Calculated properties

formula, space group, case, functional, result
hexagonal RhCu3, P-6m2, -, MACE-MPA-0 (machine-learned potential), wavenumber of the lowest-lying optical phonon at the Brillouin zone centre (negative if imaginary) 75.83 cm⁻¹
tetragonal KCu2VO4, I-42m, -, DFT (r2SCAN), wavenumber of the lowest-lying optical phonon at the Brillouin zone centre (negative if imaginary) 40.18 cm⁻¹
tetragonal CuAl, P4/mmm, -, hybrid DFT (HSE06), wavenumber of the lowest-lying optical phonon at the Brillouin zone centre (negative if imaginary) 234.0 cm⁻¹
ScPtNiSn, F-43m, -, hybrid DFT (HSE06), wavenumber of the lowest-lying optical phonon at the Brillouin zone centre (negative if imaginary) 40.37 cm⁻¹
tetragonal AgCuCdSiSe4, I-4, +3.6% uniaxial deformation along [110], SevenNet-0 (machine-learned potential), wavenumber of the lowest-lying optical phonon at the Brillouin zone centre (negative if imaginary) 36.32 cm⁻¹
orthorhombic TaMo2, Cmcm, -, DFT (PBEsol), wavenumber of the lowest-lying optical phonon at the Brillouin zone centre (negative if imaginary) 124.2 cm⁻¹; electron-phonon mass enhancement parameter λ 0.275; average distance an electron travels between collisions at 300 K 16.21 nm
cubic CaIn2O4, Fd-3m, -, SevenNet-l3i5+D3(BJ) (machine-learned potential), wavenumber of the lowest-lying optical phonon at the Brillouin zone centre (negative if imaginary) 86.81 cm⁻¹
trigonal InSiTe3, P-31m, under biaxial strain of +0.8% in the (0001) plane, r2SCAN+D3(BJ), wavenumber of the lowest-lying optical phonon at the Brillouin zone centre (negative if imaginary) 37.25 cm⁻¹
tetragonal Ag2InBO4, I-4, -, DFT (PBEsol), wavenumber of the lowest-lying optical phonon at the Brillouin zone centre (negative if imaginary) 14.77 cm⁻¹
Ni2In2SnSb, P-4m2, -, DFT (PBEsol), wavenumber of the lowest-lying optical phonon at the Brillouin zone centre (negative if imaginary) 72.22 cm⁻¹; 300 K lattice-scattering resistivity in the basal plane 12.78 μΩ-cm; c-axis electron-phonon resistivity at 300 K 19.08 μΩ-cm; electron-phonon mass enhancement parameter λ 0.301; average distance an electron travels between collisions at 300 K 11.27 nm
tetragonal GdSF, P4/nmm, -, vdW-DF2, wavenumber of the lowest-lying optical phonon at the Brillouin zone centre (negative if imaginary) 77.92 cm⁻¹
BaCaMo4O8, Amm2, -, DFT (r2SCAN), wavenumber of the lowest-lying optical phonon at the Brillouin zone centre (negative if imaginary) 85.02 cm⁻¹